Formula, System, Functional, Remark, net spin magnetic moment per cell [μB], Largest local magnetic moment (spin contribution) [μB]
beta-silicon nitride, "substitutional O on the N site (site 2 of 2), dopant: O, 3.12%", LDA, doubtful, 0.000, 0.000